Computed values

According to DD-PBE0 on HSE06 geometries, a S–Zr defect pair (S(N)–Zr(Al)) in wurtzite aluminum nitride (P6_3mc, no. 186) (charge +1, spin 1/2, about Cs symmetry, nucleus: Al with 3 N at 1.85 to 1.86 Å and 1 S at 2.20 Å, 3.83 Å from the atom with the most spin) (remark: the isotropic part lacks core polarization) has an isotropic ²⁷Al hyperfine coupling a of 31.7 MHz and an axial ²⁷Al hyperfine coupling b (A∥ = a + 2b) of 2.83 MHz.
At the PBEsol on HSE06 geometries level, Ge on Al's site next to Si on Al's site in alpha-Al2O3 (R-3c) (charge -1, spin 1/2, about C3 symmetry, nucleus: Al with 6 O at 1.84 to 2.01 Å, 4.47 Å from the atom with the most spin, mean of 3 alike) (remark: this charge is never the stable one; the isotropic part lacks core polarization) shows an isotropic ²⁷Al hyperfine coupling a of 8.82 MHz and an axial ²⁷Al hyperfine coupling b (A∥ = a + 2b) of 0.64 MHz.